{"compound": "amorphous Al2O3 surface bearing 7.2 OH groups per nm²", "system": "reaction O-H* + HfCp2Me2 → O-Hf(C5H5)2Me* + CH4 (HfCp2Me2 = bis(cyclopentadienyl)dimethylhafnium), 1.11 nm² cell, gas at 10 Pa", "method": "transition-state theory on r2SCAN+rVV10", "remark": "this method missed its lab check on sticking probabilities; one patch of a glass that a learned potential made; the slab has a lower form", "log10 of the back-reaction rate constant in s⁻¹ at 250 °C": -8.1, "log10 of the fraction of impinging molecules that react at 250 °C": -0.3}
{"compound": "clean tungsten (110) surface", "system": "reaction MoCl5 → MoCl4* + Cl* at a full inhibitor layer of p-toluidine (bound by toluidine → C7H8N* + ½ H2; 2.0 per nm²), less one molecule per cell,, 1.48 nm² cell, gas at 10 Pa", "method": "transition-state theory on r2SCAN+rVV10", "remark": "not checked against measurements; from a constrained structure, not a true saddle; other bonds change too; with estimated vibrations", "log10 of the back-reaction rate constant in s⁻¹ at 400 °C": 11.1}
{"compound": "bare Mo(110)", "system": "reaction MoCl5 → MoCl4* + Cl* at a full inhibitor layer of 3-hexyne (bound by hexyne → C6H9* + ½ H2; 3.3 per nm²), less one molecule per cell,, 1.54 nm² cell, gas at 10 Pa", "method": "transition-state theory on rev-vdW-DF2//r2SCAN+rVV10", "remark": "not checked against measurements; an unconfirmed saddle; other bonds change too; with estimated vibrations", "log10 of the back-reaction rate constant in s⁻¹ at 400 °C": 7.5}
{"compound": "non-crystalline Si3N4 with 4.3 surface NH2 and 4.3 surface NH per square nanometer", "system": "reaction B2H6 → B2H6* (in which its B-H bond parts), 1.16 nm² cell, gas at 10 Pa", "method": "transition-state theory on HSE06-D3(BJ)//r2SCAN+rVV10", "remark": "r2SCAN+rVV10 missed its lab check on sticking probabilities; its edge-sharing tetrahedra may be unusually reactive; one patch of a glass that a learned potential made; other bonds change too; the slab has a lower form", "log10 of the back-reaction rate constant in s⁻¹ at 250 °C": 6.5}
{"compound": "bare Ru(0001)", "system": "reaction Hf(NMe2)4 → C8H23HfN4* + H* (by C-H scission; Hf(NMe2)4 = tetrakis(dimethylamido)hafnium) at a full inhibitor layer of diethyl sulfide (bound by Et2S → C2H5S* + C2H5*; 2.5 per nm²), less one molecule per cell,, 1.57 nm² cell, gas at 10 Pa", "method": "transition-state theory on optB88-vdW//r2SCAN+rVV10", "remark": "not checked against measurements; no path to this product was searched; the inhibitors move aside, over an unknown barrier; with estimated vibrations", "log10 of the back-reaction rate constant in s⁻¹ at 250 °C": 3.0}
{"compound": "clean (100) surface of TiN", "system": "reaction RuCp2 → C10H9Ru* + H* (by C-H scission, with the H going to the surface's N; RuCp2 = bis(cyclopentadienyl)ruthenium) at a full inhibitor layer of ethanol (bound by EtOH → C2H5O* + ½ H2; 6.7 per nm²), less one molecule per cell,, 1.78 nm² cell, gas at 10 Pa", "method": "transition-state theory on r2SCAN+rVV10", "remark": "not checked against measurements; a lower path may exist; with estimated vibrations", "log10 of the back-reaction rate constant in s⁻¹ at 250 °C": 11.3}
{"compound": "methyl-functionalized amorphous SiO2 (model of SiOCH) with 2.8 Si-CH3/nm² and 1.4 OH/nm²", "system": "reaction O-H* + Ru(PhEt)(Et-chd) → O-Ru(PhEt)(Et-chd·H)* (Ru(PhEt)(Et-chd) = (1-ethyl-1,4-cyclohexadiene)(ethylbenzene)ruthenium) at a full inhibitor layer of (dimethylamino)trimethylsilane (bound by SiMe3(NMe2) + H* → SiC3H9* + C2H7N; 0.7 per nm²), 1.45 nm² cell, gas at 10 Pa", "method": "transition-state theory on optB88-vdW//r2SCAN+rVV10", "remark": "not checked against measurements; a spectator ligand has slipped on or left its metal; one patch of a glass that a learned potential made; the slab may have a lower form; with estimated vibrations", "log10 of the back-reaction rate constant in s⁻¹ at 250 °C": 0.9}
{"compound": "amorphous HfO2 surface bearing 6.7 OH groups per nm²", "system": "reaction O-H* + Ru(EtCp)2 → O-Ru(EtCp)* + EtCpH (Ru(EtCp)2 = bis(ethylcyclopentadienyl)ruthenium) at a full inhibitor layer of acetylacetone (enol) (bound by Hacac + OH* → C5H7O2* + H2O; 3.3 per nm²), 1.19 nm² cell, gas at 10 Pa", "method": "transition-state theory on ωB97M-V//r2SCAN+rVV10", "remark": "not checked against measurements; a higher saddle may lie on the way; a surface atom is drawn up, over an unknown barrier; an unconfirmed saddle; one patch of a glass that a learned potential made; with estimated vibrations", "log10 of the back-reaction rate constant in s⁻¹ at 250 °C": 9.1, "log10 of the fraction of impinging molecules that react at 250 °C": -45.9}